Computed values

We ran r2SCAN meta-GGA on K2C6F in No. 164 and found that its K_0 is 79 GPa.

We ran r2SCAN meta-GGA on LiSc2InS4 in No. 166 and found that its shear elastic modulus is 34 GPa and its elastic modulus (E) is 85 GPa.

We ran DFT (PBEsol) on Li2In3Ge3 in No. 185 and found that its net spin moment is 0.00 μ_B/atom.

When CsRbZrTe3 in No. 57 is calculated with r2SCAN meta-GGA, the calculated energy gap is 1.05 eV.

When MnCu3 in No. 123 is calculated with r²SCAN, from the Fermi surface, the average unscreened plasma frequency is 5.14 eV.

We ran HSE06 hybrid DFT on BN in No. 6 and found that its calculated energy gap is 2.22 eV. Experiment gives BN (hexagonal, P63/mmc) a band gap of 5.9 eV (direct).

When CaAcSb2 in No. 194 is calculated with r2SCAN meta-GGA, the ρ is 5.85 g/cm^3, the energy above the lowest-energy combination of other phases is 62 meV atom⁻¹ and the cohesive energy per atom is 3.92 eV per atom.

We ran r2SCAN meta-GGA on the (10-1) surface of MgCrCo2P2 in P21/m and found that its surface energy σ is 1.48 J/m^2.

We ran r²SCAN+rVV10 on TlBaGaTe5 in No. 140 and found that its net spin moment is 0.00 μ_B/atom.

When Y4BiTe3 in No. 221 (wavelength: 633, thickness: 10) is calculated with DFT (PBEsol), the b* component in CIE L*a*b* color space is -4, the C* is 5, the solar-weighted absorptance of a planar surface is 54 %, the T_vis (daylight, 10 nm thick film) is 52 %, the hyperbolic bandwidth is 0.00 eV and the ΔR between polarizations at 633 nm is 0 points.

When HgGe6SiSbAs in No. 44 is calculated with r2SCAN meta-GGA, the heat of formation is 0.06 eV per atom.

When Mo3Te2Se4 in C2/c is calculated with r²SCAN+rVV10, the K_0 is 44 GPa.